Computed values

With PET-OMat-S (machine-learned potential), we obtain for PbMg2SiAs4 (space group I-4, #82) a lowest optical phonon frequency at Γ (imaginary shown as negative) of 59.67 cm⁻¹.
With GGA-PBEsol, we obtain for Na2ZnSnCl6 (space group R3) (on the lattice of Na2CdSnCl6) a lowest optical phonon frequency at Γ (imaginary shown as negative) of 49.89 cm⁻¹.
With GGA-PBEsol, we obtain for CdRb2I3Cl (space group Immm, #71) (on the lattice of Rb2MgI3Cl) a lowest optical phonon frequency at Γ (imaginary shown as negative) of -42.18 cm⁻¹, a mean electronic dielectric constant ε∞ of 3.834 and a zero-frequency electronic refractive index (directional average) of 1.958.
Calculations on ordered VS0.5SeTe0.5 (space group P3m1, #156) with rVV10 yield a lowest optical phonon frequency at Γ (imaginary shown as negative) of 27.49 cm⁻¹.
Calculations on Ti2LaKO6 (space group C2/m, #12) (-1% uniaxial strain along [010]) with GGA-PBEsol yield a lowest optical phonon frequency at Γ (imaginary shown as negative) of 42.12 cm⁻¹, a mean electronic dielectric constant ε∞ of 3.768 and a zero-frequency electronic refractive index (directional average) of 1.941.
Calculations on Bi2SnPbK2 (space group P3m1, #156) with GGA-PBEsol yield a lowest optical phonon frequency at Γ (imaginary shown as negative) of 25.44 cm⁻¹.
Calculations on Sn2AuCu2Ag (space group I4mm, #107) (+1.8% shear strain between [110] and [001]) with r²SCAN yield a lowest optical phonon frequency at Γ (imaginary shown as negative) of 44.92 cm⁻¹.
Calculations on TaTiAl (space group P4/nmm, #129) with GGA-PBEsol yield a lowest optical phonon frequency at Γ (imaginary shown as negative) of 105.1 cm⁻¹.